According to DFT (PBE), Ca<sub>2</sub>Bi(100) surface in I4/mmm (thickness t = 12.1 Å) has a surface energy σ of 0.60 J m⁻².
At the revPBE level, the (0001) surface of hexagonal La2O3 in P-3m1 (6.2 Å film) (remark: doubtful: it includes the strain energy of another functional's geometry) shows a surface energy σ of 0.49 J m⁻².
At the DFT (PBEsol) level, Si<sub>2</sub>CGe(11-20) surface in P3m1 (thickness t = 8.6 Å) shows a surface energy σ of 0.38 J m⁻².
At the vdW-DF-cx level, the (100) surface of IrPtSi2 in Pmn21 (7.1 Å film) (remark: doubtful: it includes the strain energy of another functional's geometry) shows a surface energy σ of 2.34 J m⁻².
At the PBE+D4 level, LiAsSe<sub>2</sub>(110) surface in C2/m (thickness t = 5.4 Å) (remark: doubtful: it includes the strain energy of another functional's geometry) shows a surface energy σ of 0.27 J m⁻².
At the r2SCAN+rVV10 level, anti-CdCl2-type diyttrium carbide(11-20) surface (thickness t = 7.1 Å) (remark: doubtful: it includes the strain energy of another functional's geometry) shows a surface energy σ of 1.48 J m⁻².
According to r2SCAN meta-GGA, CoNiB(010) surface in Ima2 (thickness t = 7.4 Å) (remark: doubtful: it includes the strain energy of another functional's geometry) has a surface energy σ of 2.96 J m⁻².
According to PET-OMAD-S (machine-learned potential), TiNbMo<sub>2</sub>(010) surface in Imm2 (thickness t = 6.6 Å) has a surface energy σ of 2.54 J m⁻².